Simulation summary

At the LDA on r2SCAN+rVV10 geometries level, (001)-oriented polar orthorhombic Hf0.5Zr0.5O2 (space group Pca2_1) between short-circuited titanium-terminated TiN(111) electrodes (8 cation planes thick, ordered alloy, rock-salt TiN strained to fit the film, single domain, polarization counted from cubic fluorite, with Sn in place of all the outermost cations at its top interface, polarized toward the top interface) (remark: not checked against measurements; an interface reacted) shows an Ez in the film (+z along the out-of-plane polarization) of 4.3 MV/cm. At the LDA on r2SCAN+rVV10 geometries level, a polar Pca2_1 Hf0.5Zr0.5O2(001) slab between the (110) faces of two molybdenum electrodes shorted together (thickness 8 cation planes, ordered alloy, bcc Mo electrodes strained onto the film, abrupt single-domain, P with respect to cubic fluorite, top interface with its first electrode layer replaced by Pt, P directed away from the top) (remark: not checked against measurements; an electrode reconstructed) shows an Ez in the film (+z along the out-of-plane polarization) of -3.9 MV/cm. At the r2SCAN+rVV10 level, a polar Pca2_1 Hf0.5Zr0.5O2(001) slab between the (110) faces of two platinum electrodes shorted together (tFE = 8 cation layers, ordered alloy, Pt (FCC) strained to match the FE, single domain, abrupt metal/FE interfaces, P = 0 for cubic fluorite) (remark: not checked against measurements; the electrode is strained by up to 5.7%; an electrode reconstructed) shows an Ez in the film (+z along the out-of-plane polarization) of 4.7 MV/cm. At the RPBE on r2SCAN+rVV10 geometries level, a parallel-plate capacitor of wurtzite-type Al0.67Sc0.33N(0001) with both Pd(001) plates grounded (single-domain ordered-alloy slab with 8 cation planes, minority cations forming zigzag chains, fcc palladium strained to fit the slab, atomically abrupt interfaces) (remark: not checked against measurements; the electrode is strained by up to 6.7%; an electrode reconstructed) shows an Ez in the film (+z along the out-of-plane polarization) of -3.0 MV/cm. According to TASK on r2SCAN+rVV10 geometries, a short-circuited Pt(001)/BaTiO3(001)/Pt(001) capacitor with a tetragonal P4mm film (film: 17 cation layers, termination: BaO, biaxial strain: -3%, electrodes: Pt (fcc) strained to the film, model: abrupt single-domain) (remark: not checked against measurements) has an Ez in the film (+z along the out-of-plane polarization) of 0.8 MV/cm. According to LDA on r2SCAN+rVV10 geometries, a shorted capacitor of wurtzite AlN (0001) between Ru(0001) electrodes (16 cation planes thick, hcp Ru strained to fit the film, abrupt single-domain model) (remark: not checked against measurements; sensitive to the k-mesh) has an Ez in the film (+z along the out-of-plane polarization) of 0.4 MV/cm. According to LDA on r2SCAN+rVV10 geometries, a parallel-plate capacitor of wurtzite-type Al0.67Sc0.33N(0001) with both Pt(111) plates grounded (8 cation planes, ordered alloy, rarer cation in zigzag chains, fcc Pt strained to fit, abrupt single-domain slab, top electrode terminated by an W plane in place of its first Pt plane, P pointing toward the top interface) (remark: not checked against measurements; an electrode reconstructed) has an Ez in the film (+z along the out-of-plane polarization) of -1.5 MV/cm. According to RPBE on r2SCAN+rVV10 geometries, a shorted capacitor of wurtzite AlN (0001) between Nb(111) electrodes (8 cation planes thick, bcc Nb strained to fit the film, abrupt single-domain model) (remark: not checked against measurements; an electrode reconstructed) has an Ez in the film (+z along the out-of-plane polarization) of 1.2 MV/cm. At the r2SCAN+rVV10 level, a shorted capacitor of polar (Pca21) Hf0.5Zr0.5O2 (001) between W(110) electrodes (8 cation planes thick, ordered alloy, bcc W strained to fit the film, abrupt single-domain model, polarization counted from cubic fluorite, with La in place of all the outermost cations and 1/2 O removed for each outermost cation at its top interface, polarized toward the top interface) (remark: not checked against measurements) shows an Ez in the film (+z along the out-of-plane polarization) of 0.4 MV/cm. According to r2SCAN+rVV10, a polar Pca2_1 Hf0.5Zr0.5O2(111) slab between the (0001) faces of two ruthenium electrodes shorted together (6 cation planes thick, ordered alloy, hcp Ru strained to fit the film, abrupt single-domain model, polarization counted from cubic fluorite, with Sn in place of all the outermost cations at its top interface, polarized toward the top interface) (remark: not checked against measurements) has an Ez in the film (+z along the out-of-plane polarization) of 2.0 MV/cm.